{"compound": "Rh3CuLi2S6", "space_group": "R-3", "method": "DFT (PBEsol)", "remark": "doubtful: the cell and its end members may not have kept one structure", "formation energy referenced to the P-3m1 phases of LiRhS2 and CuRhS2 [meV per atom]": 4.206}